| Formula | Case | Theory | Remark | Apparent activation energy relative to the gas-phase reactant [eV] |
|---|---|---|---|---|
| reaction Ir(MeCp)(chd)* → Ir(cyclo[C(CH2)CHCHCHCH])(chd)* + H* on Ir(211) precovered with 7.7 NH per nm² | 1.82 nm² cell, chd: 1,3-cyclohexadiene | r2SCAN+rVV10//rev-vdW-DF2 | the same calculation in rev-vdW-DF2 missed its lab check on clean surfaces' barriers | -1.44 |
| the reaction HCOOH* → HCO* + OH* on Mo(110) precovered with 1.1 PhMe per nm² | 1.75 nm² cell | RPBE//rev-vdW-DF2 | any barrier to entering the layer is left out | -0.27 |
| reaction Ru(Me-amd)2(CO)2* → Ru(Me-amd)(CO)2* + Me-amd* on Ru(10-15) precovered with 5.9 O per nm² | 1.69 nm² cell, Me-amd: N,N'-dimethylacetamidinate | RPBE//rev-vdW-DF2 | the layer rearranges into a higher form than its reference, and a lower one may exist; the search may have missed a lower arrangement of the layer | 0.42 |
| reaction Rh(Me-amd)(CO)2* → Rh(Me-amd)(CO)* + CO* on Rh(111) precovered with 6.4 CH3 per nm² | 1.57 nm² cell, Me-amd: N,N'-dimethylacetamidinate | rev-vdW-DF2 | this method missed its lab check on clean surfaces' barriers; the saddle has no imaginary mode on a rigid slab; any barrier to entering the layer is left out | -2.37 |